First-principles data

With r2SCAN, we obtain for the (110) surface of Nb2Cr2CN in P4mm (8.6 Å film) (remark: doubtful) an E$_{vac}$ − E$_F$ of 4.15 eV.

With PBE+D3(BJ), we obtain for a freestanding sheet of HfSeTe in P3m1, no. 156 (3-layer-thick film) (remark: doubtful) an E$_{vac}$ − E$_F$ of 4.84 eV.